DFT results

Formula, Space group, Theory, ω_p [eV], RMS Fermi velocity [×10⁵ m/s], Product of resistivity and mean free path [×10⁻¹⁶ Ω m²], Minimum unscreened plasma frequency [eV], max. plasma freq. [eV], ρ × λ (best axis) [×10⁻¹⁶ Ω m²]
monoclinic Fe3Ir8, C2/m, DFT-r2SCAN, 3.17, 2.78, 14.8, 2.81, 3.36, 13.2
monoclinic Sr2Au5Sn2, C2/m, DFT-r2SCAN, 3.45, 5.29, 23.7, 3.22, 3.78, 20.2